Simulation summary

## threefold-coordinated Ge with two Si and one Ge neighbours and an unpaired dangling bond, near SiO$_{2}$ on relaxed Si$_{0.25}$Ge$_{0.75}$(001), 0.9 Å into the Si0.25Ge0.75 from interface 1, total charge 0, reaction: Ge-H + H2O → Ge-OH + H2
DFT (r2SCAN) results
remark: one path at one site in one model; an end point may not be fully relaxed; the products have a lower arrangement; not checked against measurements
final-state energy relative to the isolated neutral passivated site and gas-phase H$_{2}$O: 0.65 eV

## amorphous InGaO_x (In/Ga = 1/5), O atom (bonded to 1 In and 2 Ga at 1.86 to 2.09 Å), defect-free quenched configuration #4
HSE06 on r2SCAN geometries results
remark: such values missed their lab check; a learned potential made the glass
¹⁷O quadrupole coupling C_Q (eQV_zz/h): 5.36 MHz

## monoclinic HfO2 in P21/c, Sn on Hf's site next to Ta on Hf's site, net spin 0 μB at charge +1 and 1 μB at charge 0, in a metastable form at charge 0
DFT (r2SCAN) results
remark: one charge is never the lowest (negative U); the host also self-traps holes; such barriers missed their lab check, and real ones can be far lower
height of the crossing point above the initial-state minimum in the configuration coordinate diagram, hole capture at q = 0: 1.56 eV
Marcus activation energy for hole capture by the defect in charge state 0: 2.18 eV

## bare, unpassivated NiSi(010) (space group No. 62, Pnma setting, b shortest), surface Si atom (bonded to 4 Ni and Si, and to N of the adsorbate; 0.1 Å above the adsorbate-free surface's top heavy atom) beside intact adsorbed SiH2(NEt2)2, adsorbate coverage of 0.44 per nm²
RPBE ΔSCF on r2SCAN+rVV10 geometries results
remark: its lab check passed, but had no case like this; the thin slab distorts; the surface is metastable, as it has a lower form
Si 2p3/2 core-level binding energy relative to E$_{F}$ (calibrated against one experimental peak): 100.19 eV
Si 2p3/2 binding energy shift relative to the substrate peak: 0.51 eV

## 4H-silicon carbide, pair made of an oxygen atom occupying a carbon lattice site and a magnesium atom occupying a silicon lattice site, 4H polytype, charge 0, on the Si site with 4 C at 1.88 to 1.89 Å and the C site with 4 Si at 1.88 to 1.90 Å, atom: C with 3 Si at 1.80 to 1.82 Å and 1 Mg at 2.06 Å, 2.1 Å from the defect
r2SCAN ΔSCF results
remark: such values missed their lab check
C 1s core-level shift relative to the same site in the perfect crystal: -1.25 eV
C 1s XPS chemical shift vs. the mean of all carbon sites in the defect-free crystal: -1.27 eV
C 1s initial-state CLS vs. the equivalent site in defect-free bulk: -1.25 eV
screening contribution to the C 1s binding-energy shift with respect to the corresponding site in the pristine crystal: 0.00 eV

## α-cristobalite SiO2(101) with 4.9 single silanols per nm², band of the torsion of OH bonded to Hf (one mode per cell) at the reacting site before the step Hf-O-H* + Zr(NMe2)4 → Hf-O-Zr(NMe2)3* + HNMe2 (earlier: HfCl4 binds at O-H and loses Cl as HCl, then H2O replaces the grafted group's Cl with OH, releasing HCl (three times)), 1.6 nm² cell
r2SCAN+rVV10 results
remark: less sure, as it couples to atoms that were held
share of the assigned vibration in the band: 76 %

## hydroxylated rutile SnO$_{2}$(110) with 4.7 terminal OH and 4.7 bridging OH per nm², reaction O-In(NMe2)2* + H2O → O-In(NMe2)(OH)* + HNMe2 (co-reactant's ligand exchange; following O-H* + In(NMe2)3 → O-In(NMe2)2* + HNMe2; the grafted In is bonded to one O and one OH of the surface), 1.29 nm² supercell
transition-state theory on RPBE//r2SCAN+rVV10 results
remark: r2SCAN+rVV10 missed its lab check on barriers; sensitive to the slab's thickness; the starting fragment isn't quite the equation's
base-10 logarithm of the per-site rate (s⁻¹, per free site) of barrier crossing from the gas at 1 Torr and 400 °C: 2.2
log10 k (s⁻¹) for barrier crossing from the adsorbed state, 100 °C: 9.7
log10 k (s⁻¹) for barrier crossing from the adsorbed state, 200 °C: 10.4
log10 k (s⁻¹) for barrier crossing from the adsorbed state, 300 °C: 10.9
log10 k (s⁻¹) for barrier crossing from the adsorbed state, 400 °C: 11.2

## Na$_{2}$Si$_{2}$O$_{5}$ glass, reaction Na-O + H2 → Na-H + H-O of one molecule with one Na-O bond, attack at Na in 5-fold O coordination, breaking a typical 2.23 Å bond to O, which has 1 Si and 3 Na nearest neighbors and bond angles of 97°, 97° and 134° with that bond
r2SCAN+rVV10 results
remark: barely checked against measurements; a learned potential made the glass; other bonds change too; probably about 0.2 eV too low, to judge by coupled cluster on molecules; the search is unsure in glasses with a metal; the attacked bond doesn't fully break
barrier height ΔE‡ relative to the infinitely separated molecule and glass: 1.80 eV
reaction barrier measured from the molecule's most stable state beside the bond: 1.96 eV